DFT results

- monoclinic Ti2GeSiO8 (space group C2, no. 5): MACE-MPA-0 (machine-learned potential) θ_D from elastic constants 259.4 K